{"compound": "LaPdSn2Si", "space_group": "I4mm", "method": "r²SCAN", "formation energy per atom [eV atom⁻¹]": -0.65}
{"compound": "ScPdP", "space_group": "F-43m, no. 216", "method": "v2-sregTM", "directionally averaged hole effective mass (harmonic mean) [m0]": 0.225}